Simulation summary

Within HSE06 on r2SCAN geometries, an O atom (neighbours Zn at 1.95 Å (which has 4 O), In at 2.07 Å (6 O), In at 2.12 Å (5 O); 2.42 Å from the defect) at an O vacancy holding two H (charge +1; as two H on metals; the missing O was bonded to 3 In and 1 Zn; nearest metals In at 2.0 Å, Zn at 2.1 Å, In at 2.3 Å, In at 2.5 Å and Zn at 3.6 Å) in amorphous In-Ga-Zn-O (In:Ga:Zn = 2:1:2) (remark: a learned potential made the glass; the structure isn't a minimum in HSE06; this form is never the stable one in HSE06) is found to have a spin-up minus spin-down s-electron count in the atomic PAW sphere of 0.004 electrons and an α minus β p-electron population in the atom's PAW sphere of 0.118 electrons.
Within DFT (r2SCAN), wurtzite AlN co-doped with Ca (16.7% of cation sites) and Zr (16.7% of cation sites) ((0001) film, -2% epitaxial strain, one Al32Ca8Zr8N48 SQS supercell, single-domain state) (remark: not checked against measurements) is found to have an e33 of 1.27 C/m², an e31 of -0.86 C/m², an e15 of -0.49 C/m² and an effective thin-film piezoelectric coefficient e31,f of -1.45 C/m².
Within r2SCAN+rVV10, rutile TiO2 ((001) thin film with 25% of the strain needed to lattice-match RhO2, P42/mnm structure, referred to ideal rutile axes a ≤ b) (remark: this method missed its lab check; r2SCAN+rVV10 missed a lab check of how strain shifts anatase's soft mode; undoped rutile TiO2 comes out much too soft) is found to have a soft-mode frequency along the a axis of 125 cm⁻¹, a soft TO mode frequency for E ∥ b of 125 cm⁻¹, a c-axis soft-mode frequency of 118 cm⁻¹, a soft-mode dielectric strength normalised to the sum over all polar phonons (E ∥ a) of 0.98, a soft-mode share of the b-axis lattice permittivity of 0.98 and a Δε_soft/ε_ion along c of 1.
The solute Mo on the (0001) surface of ruthenium in P63/mmc (terrace adsorption of atomic Mo at the hcp hollow, line density 1/(8.1 Å) parallel to the close-packed B ledge (triangular riser), unreconstructed (01-19) vicinal face, terraces of mean width 10.5 Å bounded alternately by A and B ledges) was studied in RPBE on rescaled PBEsol geometries, where its Mo site moment, m(Mo) equals 0.0 μB.
Within PBE0-D3(BJ)//ωB97X-D3(BJ), gaseous TaCl⁺ (quartet, cation of: tantalum monochloride) (remark: the doublet is spin-contaminated, so the true gap may differ much) is found to have an electronic energy difference E(doublet) − E(quartet) of 0.42 eV.
Within rev-vdW-DF2, adsorbed HBr + adsorbed O → adsorbed OH + adsorbed Br over Mo(321) is found to have a bromine-hydrogen distance in the activated complex (bond being broken) of 1.47 Å, a H-O bond length in the transition state (forming bond) of 2.30 Å, an absolute value of the transition-state imaginary frequency, frozen slab of 30 cm⁻¹, a net atomic Bader charges summed over the adsorbate in the transition state of -1.01 e and a ZPE difference between transition state and initial state of 0.01 eV.
Within HISS, fluorine substituting for oxygen in amorphous InGaZnO4 with a low density of 4.75 g/cm³ (threefold O site in the pristine host with Ga at 1.81 Å and In at 2.05 and 2.21 Å, EF = EC, ½F2 and ½O2 as references) (remark: a learned potential made the glass; not checked against measurements; one site in one model; may include the glass's own relaxation) is found to have an E_f (q = +1) of 0.15 eV and an E_f (q = -1) of 0.30 eV.
Within transition-state theory on r2SCAN+rVV10, the reaction [C2H3O2]* + Ru(EtCp)(dmpd) → dmpd* + [C2H3O2]Ru(EtCp) (Ru(EtCp)(dmpd) = (2,4-dimethylpentadienyl)(ethylcyclopentadienyl)ruthenium) at a full inhibitor layer of acetic acid (bound by AcOH + NH2* → C2H3O2* + NH3; 4.3 per nm²), less one molecule per cell, on amorphous Si3N4 with 4.3 NH2 and 4.3 NH per nm² (1.16 nm² cell, gas at 10 Pa) (remark: not checked against measurements; from a constrained structure, not a true saddle; its edge-sharing tetrahedra may be unusually reactive; one patch of a glass that a learned potential made; the final products' energy is unknown; the slab has a lower form; with estimated vibrations) is found to have a common logarithm of the net per-site reaction rate in s⁻¹ at 150 °C, competition from other reactions ignored of -49.2, a common logarithm of the net per-site reaction rate in s⁻¹ at 250 °C, competition from other reactions ignored of -40.0 and a common logarithm of the net per-site reaction rate in s⁻¹ at 350 °C, competition from other reactions ignored of -33.6.
gaseous AsOF⁺ (doublet, cation of: fluorooxoarsenic) was studied in ωB97X-D3(BJ), where its zero-point energy correction equals 0.116 eV.
Within r2SCAN on HSE06 geometries, a substitutional F impurity at the O site in hafnium silicate in I41/amd (charge 0, spin 1/2, about Cs symmetry, nucleus: O with 1 Si at 1.64 Å and 2 Hf at 2.10 to 2.29 Å, 2.85 Å from the atom with the most spin, mean of 2 alike) (remark: this charge is never the stable one) is found to have a spin-up minus spin-down electron count in the atom's Voronoi cell of 0.074 electrons.
Within DFT (r2SCAN), Si-terminated C54 TiSi2(010) with a flat, clean surface (cut with its top layer 0.72 Å above the next (Ti) layer, 163 Å² surface cell, with a the shortest axis and c the longest) (remark: not checked against measurements; the bare face reconstructs in this cell) is found to have a fraction of reflected electrons with conserved in-plane wavevector of 0.76 and a share of reflected electrons that change band of 0.37.
Within DFT (r2SCAN), Ni on Al's site in alpha-Al2O3 in R-3c (charge +1) is found to have an average Bader charge of 6 O atoms 1.9 Å from the defect center of -1.39 e, a Bader charge of one Al atom 2.6 Å from the defect center of 2.52 e, an average Bader charge of 3 Al atoms 2.8 Å from the defect center of 2.52 e, an average Bader charge of 3 O atoms 3.2 Å from the defect center of -1.68 e, an average Bader charge of 2 Al atoms 3.3 Å from the defect center of 2.52 e and a Bader charge of one Al atom 3.5 Å from the defect center of 2.52 e.
Within detailed balance with unit sticking on rev-vdW-DF2, adsorbed HCOOH on Ir(111) (remark: this method missed its lab check on binding energies) is found to have a log10 k_des(200 °C) in s⁻¹ of 9.2, a log10 k_des(300 °C) in s⁻¹ of 10.4 and a log10 k_des(400 °C) in s⁻¹ of 11.3.
An N atom (in a molecule with no bond to the surface; bonded to 2 C and Sn; one of 3 alike) of intact adsorbed Sn(NMe2)4 on a-SiO2 (4.1 OH/nm²) (0.69 nm⁻² coverage) was studied in r2SCAN ΔSCF on r2SCAN+rVV10 geometries (remark: not checked against measurements; one small patch, and a learned potential made the glass; the surface is metastable, as it has a lower form; at best metastable, as a reacted form is lower), where its N 1s XPS peak shift in binding energy, referenced to the N site bonded to 2 C and Sn in the gas-phase TDMASn precursor equals 0.70 eV, its initial-state contribution to ΔEB(N 1s), referenced to the N site with one Sn and 2 C neighbors in Sn[N(CH3)2]4(g) equals 1.23 eV and its final-state (screening) part of the N 1s shift (relative to N bonded to 2 C and Sn in gaseous Sn(NMe2)4) equals -0.53 eV.
Within DFT (r2SCAN), wurtzite Al0.75Sc0.25N with 8.33% B on the cation sublattice ((0001) film, -2% epitaxial strain, one Al32Sc12B4N48 SQS supercell, single-domain state) (remark: the same calculation in r2SCAN+rVV10 missed its lab check) is found to have an effective d33 of a film clamped by its substrate, along the film normal of 5.50 pm/V.
a Si dangling bond (backed by three C) with added OH near the interface of SiO2 on the polar faces of 4H-SiC (4H-SiC(0001) Si-face/SiO2, interface no. 1, 0.8 Å on the semiconductor side) was studied in HISS (remark: one site in one model; the site was built around H, so may be tight; a lower structure may be missing; not checked against measurements), where its dissociation energy into the defect plus a free OH radical (positive if bound), charge 0 conserved equals 4.83 eV, its binding energy (positive if bound) relative to a free OH radical (Fermi level at the VBM of 4H-SiC) equals 2.83 eV, its binding energy (positive if bound) relative to a free OH radical (Fermi level at mid-gap of 4H-SiC) equals 4.67 eV and its binding energy (positive if bound) relative to a free OH radical (Fermi level at the CBM of 4H-SiC) equals 4.69 eV.
Within optB88-vdW//rev-vdW-DF2, SiF_ads + H_ads -> HF_ads + Si_ads on NiSi2(111) (Si-terminated) (remark: the same calculation in rev-vdW-DF2 missed its lab check) is found to have an Ea relative to separately adsorbed reactants of 1.80 eV.
yttrium and scandium co-doped monoclinic ZrO2 (P21/c) on 3.12% and 3.12% of cation sites respectively, with 1.56% of O sites vacant for charge compensation (σ = 0, single SQS configuration, Zr30YScO63) was studied in r2SCAN+rVV10, where its average Z*_Born(Y) equals 3.98 e, its average Z*_Born(Zr) equals 5.27 e, its average Z*_Born(Sc) equals 3.80 e and its average Z*_Born(O) equals -2.63 e.
Within r2SCAN+rVV10, wurtzite GaN with 4.17% B on the cation sublattice ((0001) thin film under +2% biaxial strain, one quasirandom Ga46B2N48 supercell) is found to have a mass density ρ of 5.935 g cm⁻³, an effective polar phonon frequency perpendicular to the c axis of 528 cm⁻¹ and a c-axis effective polar phonon wavenumber of 525 cm⁻¹.
Within scalar-relativistic PBE0, an isolated Li⁰–Fe⁰ atom pair (lowest state found, impact parameter b = 0, vs. Ecm) (remark: not checked against measurements) is found to have an internuclear separation at closest approach for E = 1 eV of 1.585 Å, an internuclear separation at closest approach for E = 3 eV of 1.362 Å, an internuclear separation at closest approach for E = 10 eV of 1.073 Å, an internuclear separation at closest approach for E = 30 eV of 0.840 Å, an internuclear separation at closest approach for E = 100 eV of 0.609 Å and an internuclear separation at closest approach for E = 300 eV of 0.4163 Å.
Lu5Si3 in P63/mcm (r2SCAN lattice parameters and atomic positions) was studied in r2SCAN+SOC, where its ρ₀λ product along a (constant mean free path approximation) equals 40.8 ×10⁻¹⁶ Ω m², its ρλ along the c axis at constant λ equals 31.8 ×10⁻¹⁶ Ω m² and its ρ0λ from the directionally averaged conductivity in the constant-mean-free-path approximation equals 37.3 ×10⁻¹⁶ Ω m².
Within DD-PBE0 on HSE06 geometries, a substitutional B impurity at the Hf site in monoclinic hafnium oxide (charge 0, spin 1/2, about C1 symmetry, nucleus: Hf with 7 O at 2.03 to 2.25 Å, 4.22 Å from the atom with the most spin) is found to have a spin-up minus spin-down electron count in the atom's Voronoi cell of 0.009 electrons.
the reaction Mo(CH3NCH2)(N(CH3)2)3* → Mo(N(CH3)2)3* + CH3NCH2* on Si-terminated tetragonal MoSi2(112) was studied in RPBE//rev-vdW-DF2 (remark: this method puts whole depositions too far uphill), where its energy change of the surface reaction, each species adsorbed on its own equals -1.99 eV.
Within r2SCAN+rVV10 with PBEsol's Born charges and ε∞, a (001) superlattice of rutile TiO2 and HfO2 (1 and 1 cation planes in turn, stress-free, space group Cmm2, the ideal rutile cell's axes a ≤ b, single domain at 0 K and fixed strain) (remark: this method missed its lab check; the cell is polar, so this may be a frozen ferroelectric's response; undoped rutile TiO2 comes out much too soft) is found to have a smallest principal component of the static permittivity tensor of 30.3, a second-largest eigenvalue of the total (electronic + ionic) dielectric tensor of 34.0 and a largest eigenvalue of the static dielectric tensor of 38.4.
The Os interstitial in c-silicon (charge +1, spin 1/2, about D2d symmetry, nucleus: Si with 4 Si at 2.33 to 2.39 Å and 1 Os at 2.46 Å, 2.46 Å from the atom with the most spin, mean of 4 alike) was studied in PBEsol on HSE06 geometries (remark: sensitive to the k-mesh; the isotropic part lacks core polarization), where its ²⁹Si isotropic hf coupling (Axx + Ayy + Azz)/3 equals -8.08 MHz and its axial spin-dipolar term b of the ²⁹Si A-tensor (A∥ = a_iso + 2b) equals -7.34 MHz.
the gas-phase dissociation SiH(NEt2)2 → Si(NEt2)2 + H was studied in r2SCAN-D4//ωB97X-D3(BJ) (remark: not checked against measurements), where its bond strength (BDE, 0 K) equals 2.09 eV.
the oxidation of the Ga–As bond in the GaAs cluster model Ga(OH)2(H2O)-AsH2 by Br2 in aqueous solution (3 additional explicit water molecules, 1 M etchant, stepwise oxidation) was studied in PBE0-D3(BJ)/SMD//B3LYP-D4 (remark: this method missed its lab check; includes the metal's uptake of water; the metal may hold too few waters), where its ΔG(separated reactants → reactant complex) at 25 °C equals 0.3 kJ mol⁻¹, its Gibbs energy of the first intermediate relative to the separated reactants (with the bond whole and no new group other than water on the metal after the oxidant has split, 25 °C) equals -139.8 kJ/mol, its Gibbs energy of the second intermediate relative to the separated reactants (with the bond whole and no new group other than water on the metal after the oxidant has split, 25 °C) equals -171.5 kJ/mol, its Gibbs energy of the third transition state relative to the separated reactants (Ga-Br forms, Ga-As breaks and As-Br breaks, 25 °C) equals -157.2 kJ/mol and its relative free energy of the product complex (PC) at 25 °C, with the sum of the isolated reactants set to zero equals -234.7 kJ mol⁻¹.
Within r2SCAN ΔSCF on HSE06 geometries, an O atom (bonded to 2 Si at 1.64 to 1.68 Å and 1 Hf at 2.54 Å; 0.9 Å into the amorphous SiO2 from the SiO2/HfO2 interface nearest the channel's lower face) in a stack of HfO2 on Si(001) with an interfacial SiO2 layer (remark: atoms' shifts narrowly missed their lab check; one small model of the interface) is found to have an O 1s binding energy shift with respect to the average peak position within the amorphous SiO2 on the upper surface of the channel of 0.69 eV.
Within r2SCAN-D4//rev-vdW-DF2, solid Ga(C8H14NO)(NMe2)2 (C8H14NO has SMILES CC([O-])=CC(C)=NC(C)C) (crystal of discrete molecules packed in P21/c, 4 f.u. in the primitive cell) (remark: the same calculation in rev-vdW-DF2 missed its lab check on differences between like compounds) is found to have a static-lattice sublimation energy of 114.3 kJ mol⁻¹, an enthalpy of sublimation at 298 K, estimated as the static sublimation energy minus 2RT of 109.4 kJ mol⁻¹ and a D4 dispersion contribution to the static sublimation energy of 69.3 kJ mol⁻¹.
Within PBE0-D3(BJ)/SMD//B3LYP-D4 with no outer waters and a literature proton hydration energy, the dissociation equilibrium [Bi(H2O2)(OH)(H2O)4]²⁺ ⇄ H⁺ + [Bi(HO2)(OH)(H2O)3]⁺ + H2O in aqueous medium (ligand, in any protonation state: peroxide) (remark: the same calculation in ωB97M-V/SMD missed its lab check; the method's mean absolute error on like measurements is 4.1 log units) is found to have an ionisation constant pKa at 25 °C of -1.0.
Pca2₁ HfO2 with Lu on 6.25% and Ta on 6.25% of the cation sites (stress-free, one Hf28Lu2Ta2O64 SQS, most favourable unconstrained ferroelectric reversal path identified in a cell of 32 f.u.) was studied in DFT (r2SCAN) (remark: not checked against measurements), where its polarization reversal barrier equals 64.1 meV per formula unit.
Within hybrid DFT (HSE06), Ru on Ba's site in tetragonal BaTiO3 in P4mm (remark: the perfect host is probably unstable at 0 K) is found to have a Ru–O nearest-neighbour bond length for charge +6 of 1.59 Å, an off-center displacement of Ru (charge state +6) of 1.10 Å, a Ru–O nearest-neighbour bond length for charge +5 of 1.60 Å, an off-center displacement of Ru (charge state +5) of 1.08 Å, a Ru–O nearest-neighbour bond length for charge +4 of 1.59 Å and an off-center displacement of Ru (charge state +4) of 1.09 Å.